DFT results

compound  space group  case  functional  remark  result
LaNi₂Si₂ (lanthanum nickel silicide)  I4/mmm  constrained to the LaNi₂Ge₂ lattice  rVV10  -  average DOS within approximately ±0.2 eV of the Fermi level 0.807 states/eV per atom
ZnSnO2  P4mm  -  PBE+D3  doubtful: the cell is unstable against strain in DFT  K0 45 GPa